LiMnO(SO4) in P-1 by r²SCAN+U -> calculated density 3.35 g cm⁻³, E_hull (compound itself excluded from the hull) 61 meV/atom
Cl3 Cr1 Rb1 in #74 by r²SCAN+U+rVV10 -> ΔEf -1.69 eV atom⁻¹